Computed values

We ran GFN1-xTB (tight binding) on an ultrathin sheet of ReMo3S8 (biaxially strained in plane by -1%) and found that its density of states N(E) averaged over approximately EF ± 0.2 eV is 0.309 states/eV per atom, its total energy per atom referenced to zero strain is 2.121 meV per atom and its average in-plane stress σ2D (+ tensile, − compressive) is -1.057 N/m.
When orthorhombic Pb3Si5 (space group Pmm2, orthorhombic) (+1% strain along the [100] axis, no transverse cell relaxation) is calculated with DFT-PBE, the density of states N(E) averaged over approximately EF ± 0.2 eV is 0.211 states/eV per atom.